Compound	Space group	Theory	Remark	Highest-frequency Γ mode without LO–TO splitting [cm-1]
As1 Ga4 P1 Sb2	Pm	DFT (PBE)	without LO-TO splitting	324